Computed values

Task: estimate the transition-state theory on HSE06-D3(BJ) on r2SCAN+rVV10 geometries result for one CO molecule on free-standing monolayer h-BN with a ten-atom hole (two fused rings) whose 8 rim atoms each carry one H (the relaxed defect's two sides differ, and one is called the upper) (remark: not checked against measurements; rough, by a factor of ten or more; no tunnelling).
Answer: log10 of the rate of crossing the barrier through the sheet in s⁻¹ (per opening, from the gas at 1 bar, 25 °C) 0.6 and log10 of the rate of crossing the barrier through the sheet in s⁻¹ (per opening, from the gas at 1 bar, 400 °C) 3.8